DFT results

| Compound | Space group | System | Functional | Remark | Result |
|---|---|---|---|---|---|
| TbRu2Al2B (terbium ruthenium aluminum boride) | No. 123 | - | r2SCAN | - | formation enthalpy -0.7 eV atom⁻¹ |
| intermetallic Tm5Pd2Tl | No. 140 | H in an interstitial position (H_i) | r2SCAN | 4f moments left out | binding energy for single-H insertion 1.25 eV; volume occupied by a single inserted H atom -0.6 Å3; net cell magnetic moment change ΔM for one added H atom 0.00 μ_B |
| CuBr, doped with 10^16 cm⁻³ Li, grown at 100 °C with anion share 1 | - | - | HSE (33% exact exchange) defect energies in mass action | an upper limit | common logarithm of the compensating charge per cubic centimetre 12 |
| intermetallic NpCu4Al8 | No. 139 | - | the free ion's multiplets | - | theoretical free-ion effective moment per f ion at 300 K 2.9 μ_B |